Simulation summary

Compound	Space group	System	Theory	Remark	Result
orthorhombic Ag₂STe	Cmc2₁, No. 36	-	PBEsol	-	cell parameter a 4.437 Å; b-axis lattice constant 10.35 Å; cell length c 8.223 Å; D_calc 6.606 g cm⁻³; mean NN distance 2.524 Å
tetragonal NRu₂Zr	P4/nmm, No. 129	-	PBEsol+SOC	-	density of states N(E) averaged over approximately EF ± 0.2 eV 0.971 states/eV per atom; maximum local spin moment 0.267 μB; maximum absolute local orbital moment 0.025 μB
SnGeSi4N8	Pm	+0.5% uniaxial strain along [100]	r²SCAN	-	longest center-to-vertex distance in the Sn coordination polyhedron 2.019 Å
orthorhombic Co₅RuW₂	Amm2, No. 38	-	PET-OMat-S (machine-learned potential)	-	arithmetic mean of the Voigt and Reuss shear moduli 136.0 GPa; isotropic Young's modulus in the Voigt–Reuss–Hill (VRH) scheme 347.0 GPa; Poisson's ratio (Voigt–Reuss–Hill average) 0.275; longitudinal wave velocity of the polycrystalline aggregate 5.777 km/s; transverse acoustic velocity vT in polycrystalline form 3.217 km/s; ΘD (elastic) 465.2 K
tetragonal FLaNb₂NiO₇	P4/mmm, No. 123	-	r²SCAN	-	D_calc 4.945 g cm⁻³; mean NN distance 2.043 Å; cell parameter a 3.803 Å; cell length c 11.95 Å; average of the 4 shortest interatomic distances from the F site 2.689 Å
tetragonal CoLaPtSi₂	P4/nmm, No. 129	in the unit cell of LaIrPtSi₂	SevenNet-l3i5 (machine-learned potential)	-	elastic stiffness c44 31.20 GPa; Poisson's ratio (Voigt–Reuss–Hill average) 0.360; longitudinal wave velocity of the polycrystalline aggregate 4.108 km/s; transverse acoustic velocity vT in polycrystalline form 1.923 km/s; ΘD (elastic) 245.5 K
Nd2Cu2Cd	Immm	-	r²SCAN	-	density of states N(E) averaged over approximately EF ± 0.2 eV 1.453 states/eV per atom; near-EF spin polarization 56.83 %; maximum local spin moment 3.008 μB
monoclinic CuO₇P₂Zn	C2/c, No. 15	-	PBEsol	doubtful: the gap is so narrow that the bands may be crossed or inverted	calculated VBM–CBM gap 0.1 eV
tetragonal PdSb₂U	P4/nmm, No. 129	-	HSE12	-	calculated VBM–CBM gap 0.0 eV
rhombohedral Cd₂Pb₃Te₅	R3̄m, No. 166	-	MACE-MPA-0 (machine-learned potential)	-	lowest Γ-point phonon frequency excluding acoustic modes (imaginary reported as negative) 22.53 cm-1
monoclinic HgPb₃Sn₂Te₆	C2/m, No. 12	-	HSE12	-	volume per atom 33 Å^3/atom
trigonal Ag₃C₆CdKN₆	P312, No. 149	biaxially strained by +1% in the (0001) plane	MS1	-	volume per atom 21 Å^3/atom